DFT results

Q: What does r2SCAN+U give for Ca2LaMn2O7 (Cmcm)?
A: The net moment is 0.00 μB/atom.

Q: What does r2SCAN give for hexagonal LaRu3B2 (No. 191)?
A: The compliances at 0 K (S11 + S12) is 2.37 1/TPa, the compliances at 0 K (S13) is -0.90 1/TPa and the compliances at 0 K (S33) is 3.49 1/TPa.